{"compound": "gas-phase reaction LaCl3(CO) → LaCl3 + CO", "method": "PBE0-D3(BJ)", "La-C distance to the leaving ligand in the reactant [Å]": 2.813, "total Wiberg-Mayer bond order to the leaving ligand": 0.36, "relaxed force constant of the bond that breaks [N/m]": 33, "Bader charge on the leaving ligand in the reactant [e]": 0.03, "electronic dissociation energy to unrelaxed fragments [kJ/mol]": 50}
{"compound": "the gas-phase reaction La(vinyl)3 → La(vinyl)2 + vinyl", "method": "PBE0-D3(BJ)", "La-C distance to the leaving ligand in the reactant [Å]": 2.447, "total Wiberg-Mayer bond order to the leaving ligand": 0.77, "relaxed force constant of the bond that breaks [N/m]": 140, "Bader charge on the leaving ligand in the reactant [e]": -0.64, "electronic dissociation energy to unrelaxed fragments [kJ/mol]": 352}
{"compound": "gas-phase reaction La(iBu)Cl2 → LaCl2 + iBu", "method": "PBE0-D3(BJ)", "La-C distance to the leaving ligand in the reactant [Å]": 2.412, "total Wiberg-Mayer bond order to the leaving ligand": 0.84, "relaxed force constant of the bond that breaks [N/m]": 137, "Bader charge on the leaving ligand in the reactant [e]": -0.52, "electronic dissociation energy to unrelaxed fragments [kJ/mol]": 314}
{"compound": "gas-phase reaction LaCp2Me → LaCp2 + Me", "method": "PBE0-D3(BJ)", "La-C distance to the leaving ligand in the reactant [Å]": 2.487, "total Wiberg-Mayer bond order to the leaving ligand": 0.83, "relaxed force constant of the bond that breaks [N/m]": 111, "Bader charge on the leaving ligand in the reactant [e]": -0.63, "electronic dissociation energy to unrelaxed fragments [kJ/mol]": 304}